First-principles data

AgCd2GaS4 (P2), (120) face by r²SCAN -> surface energy 0.45 J/m2